First-principles data

With GGA-PBEsol, we obtain for single layer SnSiSe$_2$ of SnS type (upper: Si and Se, lower: Sn and Se) (polar distortion along the in-plane diagonal, lattice fully optimized) (remark: not checked against measurements; the gap closes away from the polar form, so it's sensitive to the k-mesh) an energy relative to the polar phase of 22.43 meV per 4-atom cell.
With GGA-PBEsol, we obtain for an SnS-type monolayer of SnGeSSe (Ge and Se above, Sn and S below) (in a form with no polar shift, on the polar form's lattice) (remark: not checked against measurements) an energy relative to the polar phase of 21.62 meV per 4-atom cell.
Calculations on an SnS-type monolayer of PbGeSSe (Ge and S above, Pb and Se below) (in a form with the polar displacement turned along the zigzag axis, on the polar form's lattice) with r2SCAN+rVV10 (remark: not checked against measurements) yield an energy relative to the polar phase of 338.79 meV per 4-atom cell.